am-In2O3, O atom (bonded to 4 In; to 3 In without the defect; 3.76 Å from the defect) at interstitial H (charge -1; as a hydroxyl; nearest metals In at 2.5 Å, In at 2.6 Å, In at 2.7 Å, In at 2.8 Å and In at 2.9 Å) | DFT (r2SCAN) (remark: such values missed their lab check; a learned potential made the glass; it may ionize in a larger cell; metals trap two of the electrons, and in HSE06 such forms are almost never as stable as charge +1; includes a lasting rearrangement of the glass) | ¹⁷O quadrupolar coupling constant C_Q: 3.02 MHz | quadrupolar asymmetry parameter ηQ: 0.42
a-InZnO (In:Zn = 5:1), O atom (bonded to 3 In and 1 Zn; 3.90 Å from the defect) at an O vacancy holding two H (charge 0; as two H on metals; the missing O was bonded to 3 In; nearest metals In at 1.8 Å, In at 2.2 Å, In at 2.3 Å, In at 3.1 Å and In at 3.3 Å) | LAK on r²SCAN geometries (remark: such values missed their lab check; a learned potential made the glass; includes a lasting rearrangement of the glass) | ¹⁷O quadrupolar coupling constant C_Q: -3.92 MHz
amorphous phase of In-Ga-Zn-O with 2:3:1 cation stoichiometry, O atom (bonded to 3 Ga; 2.48 Å from the defect) at an O vacancy holding two H (charge 0; as two H on metals; the missing O was bonded to 1 In and 2 Ga; nearest metals In at 1.9 Å, Ga at 2.0 Å, Ga at 2.5 Å, Ga at 3.2 Å and Ga at 3.6 Å) | HSE06 on r²SCAN geometries (remark: such values missed their lab check; a learned potential made the glass; includes a lasting rearrangement of the glass) | ¹⁷O quadrupolar coupling constant C_Q: 3.67 MHz
amorphous InGaZnO4 quenched at 3 K/ps, O atom (of a hydroxyl; neighbours Ga at 1.94 Å (which has 5 O), In at 2.29 Å (6 O), In at 2.62 Å (6 O); H at 0.972 Å; 0.97 Å from the defect) at interstitial H (charge +1; as a hydroxyl; nearest metals Ga at 2.5 Å, In at 2.7 Å, Ga at 2.9 Å, In at 3.1 Å and Zn at 3.1 Å) | HSE06 on r²SCAN geometries (remark: such values missed their lab check; a learned potential made the glass; the sign means little, as η is near 1) | ¹⁷O quadrupolar coupling constant C_Q: 6.77 MHz | quadrupolar asymmetry parameter ηQ: 0.94
a-InGaO (In:Ga = 2:1), O atom (bonded to 4 In; 3.76 Å from the defect) at an O vacancy (charge 0; the missing O was bonded to 2 In and 1 Ga; nearest metals In at 1.7 Å, In at 1.9 Å, Ga at 2.0 Å, In at 3.6 Å and In at 3.8 Å) | DFT (r2SCAN) (remark: such values missed their lab check; a learned potential made the glass) | ¹⁷O quadrupolar coupling constant C_Q: 3.12 MHz | quadrupolar asymmetry parameter ηQ: 0.60
amorphous phase of In-Ga-Zn-O with 1:4:1 cation stoichiometry, O atom (bonded to 1 In and 2 Ga; 2.51 Å from the defect) at an O vacancy holding two H (charge 0; as two H on metals; the missing O was bonded to 2 Ga and 1 Zn; nearest metals Ga at 1.8 Å, Ga at 2.4 Å, Zn at 2.6 Å, Ga at 3.0 Å and Ga at 3.6 Å) | DFT (r2SCAN) (remark: such values missed their lab check; a learned potential made the glass; includes a lasting rearrangement of the glass) | ¹⁷O quadrupolar coupling constant C_Q: 4.81 MHz | quadrupolar asymmetry parameter ηQ: 0.68
a-InGaO (In:Ga = 1:5), O atom (bonded to 1 In and 2 Ga; 2.64 Å from the defect) at interstitial H (charge -1; as H on metal; nearest metals In at 1.7 Å, Ga at 2.3 Å, Ga at 2.7 Å, Ga at 2.9 Å and Ga at 3.0 Å) | HSE06 on r²SCAN geometries (remark: such values missed their lab check; a learned potential made the glass; usually not the lowest form at this charge; includes a lasting rearrangement of the glass) | ¹⁷O quadrupolar coupling constant C_Q: 6.21 MHz
a-GaZnO (Ga:Zn = 1:2), O atom (bonded to 2 Ga and 2 Zn; 3.64 Å from the defect) at interstitial H (charge -1; as a hydroxyl; nearest metals Zn at 2.4 Å, Zn at 2.5 Å, Zn at 2.6 Å, Zn at 2.6 Å and Ga at 3.2 Å) | LAK on r²SCAN geometries (remark: such values missed their lab check; a learned potential made the glass; metals trap two of the electrons, and in HSE06 such forms are almost never as stable as charge +1; includes a lasting rearrangement of the glass) | ¹⁷O quadrupolar coupling constant C_Q: 3.05 MHz